DFT results

Q: What does DFT-r2SCAN give for a neutral tin vacancy (site 2 of 2) in tetragonal EuSn₃ (P4/mmm, no. 123) (in the europium-rich limit, using a cell of 32 atoms) (remark: doubtful: it includes the strain energy of another functional's geometry)?
A: The E_f is 0.03 eV.

Task: estimate the PET-OMAD-S+D3(BJ) (machine-learned potential) result for BiSb3Se3Te3 (Cm) (remark: without LO-TO splitting).
Answer: highest optical phonon frequency at Γ 179 cm-1